Computed values

- SnHgRb2Se4 [I-42m, No. 121]: TASK computed excess of the least direct gap over the band gap in TASK 0.24 eV